Computed values

PET-OMAD-S (machine-learned potential) run on Ti₂Se [P6₃/mmc] (remark: without LO-TO splitting) finished: highest zone-center phonon frequency = 328 cm-1